DFT results

Task: estimate the r2SCAN meta-GGA result for an In atom (neighbours O at 2.05, 2.06, 2.06 and 2.07 Å; H at 1.98 Å; nearest metal Zn at 2.98 Å; 1.98 Å from the defect) at interstitial H (charge 0; as H on metal; nearest metals Zn at 1.6 Å, In at 2.0 Å, Zn at 2.5 Å, Zn at 2.7 Å and Ga at 3.0 Å) in amorphous InGaZnO4 (remark: a learned potential made the glass; the structure isn't a minimum in HSE06; this form is never the stable one in HSE06).
Answer: net s spin on the atom (in its PAW sphere) -0.008 electrons, net p spin on the atom (in its PAW sphere) -0.004 electrons and net d spin on the atom (in its PAW sphere) 0.020 electrons

Q: What does rev-vdW-DF2//r²SCAN+rVV10 give for the reaction O-Hf(NEtMe)3* + tBuOH → O-Hf(NEtMe)2(OtBu)* + HNEtMe (co-reactant's ligand exchange; following O-H* + Hf(NEtMe)4 → O-Hf(NEtMe)3* + HNEtMe; the grafted Hf is bonded to one O and one OH of the surface) on SiO2(101) surface (α-cristobalite) bearing 4.9 OH/nm² as single silanols (in-plane supercell area 1.63 nm²) (remark: not checked against measurements)?
A: The adsorption energy before reaction (negative if bound) is -0.89 eV, the reaction energy (from the separated reactants to the separated products) is -0.58 eV, the reaction energy (from the separated reactants to the separated products, at the best site found) is -0.79 eV, the reaction energy (from the separated reactants to the adsorbed products, before desorption) is -1.28 eV and the desorption energy of the gaseous product is 0.70 eV.